DFT results

compound & symmetry & functional & volume [Å³/atom] \\
\hline
tetragonal Y$_{2}$MgSnC & P4/mmm & DFT-r2SCAN & 21.4 \\